## GaF3(01-12) at its fivefold site, ligand transfer F* + Hhfac → hfac* + HF, which hands hfac to a top Ga atom (originally bonded to 5 F), 2.01 nm² cell
r2SCAN+rVV10 results
r(O-Ga) at the TS, bond formed: 1.91 angstrom
r(H-F) at the TS, bond formed: 0.97 angstrom
interatomic H-O distance in the activated complex (bond cleaved by the reaction): 1.49 angstrom
interatomic F-Ga distance in the activated complex (bond cleaved by the reaction): 2.21 angstrom
ω_imag at the TS, lower bound on its absolute value: 124 cm-1